When β-MoB is calculated with r²SCAN, the calculated density is 8.61 g/cm3, the energy relative to competing phases is 12 meV per atom, the cohesive energy is 6.42 eV atom⁻¹ and the DOS at the Fermi level is 0.43 per eV per atom. Experiment gives MoB (Cmcm) a density of 8.4 g/cm³ (β).